DFT results

otherwise clean Si(001)-2×1, reaction CH3* → CH2* + H* (decomposition of an adsorbed fragment; the group's H moves to a surface Si atom that is two bonds from its site, and its C atom bonds to a surface Si atom that is bonded to its site) at the two atoms of one dimer (Si-CH3 and Si-H), 2.36 nm² cell
functional: HSE06-D3(BJ)//r2SCAN+rVV10
remark: r2SCAN+rVV10 missed its lab check on barriers; a bare dimer is flat rather than buckled in some state; a state with two lone dangling bonds may have a lower, spin-polarized form
activation barrier: 2.21 eV
reverse barrier: 1.78 eV

α-cristobalite SiO2(101) with 4.9 NH2 per nm², reaction N-H* + Hf(NEtMe)4 → N-Hf(NEtMe)3* + HNEtMe (first ligand exchange), 1.63 nm² cell
functional: RPBE//r2SCAN+rVV10
remark: r2SCAN+rVV10 missed its lab check on barriers; the surface is metastable, as it has a lower form
activation barrier (from the adsorbed state): 1.19 eV
transition-state energy (relative to the separated reactants): 1.83 eV
reverse barrier (from the adsorbed products): 0.41 eV
overall barrier (largest rise from any state to a later one, desorption included): 1.83 eV

amorphous HfO2 with 6.7 OH per nm², reaction OH* + aniline → NHPh* + H2O, 1.19 nm² cell
functional: optB88-vdW//r2SCAN+rVV10
remark: r2SCAN+rVV10 missed its lab check on barriers; one patch of a glass that a learned potential made
activation barrier (from the adsorbed state): 1.08 eV
transition-state energy (relative to the separated reactants): -0.34 eV

H-terminated Si(001)-(2×1), reaction SnH4(g) + H* → SnH3* + H2(g) (exchange with a surface group; the two bonds swap partners) at a surface Ge atom next to Si, surface cell area 2.36 nm²
functional: ωB97M-V//r2SCAN+rVV10
remark: not checked against measurements
activation barrier (from the adsorbed state): 2.20 eV
transition-state energy (relative to the separated reactants): 1.89 eV
reverse barrier (from the adsorbed products): 2.59 eV
overall barrier (largest rise from any state to a later one, desorption included): 2.20 eV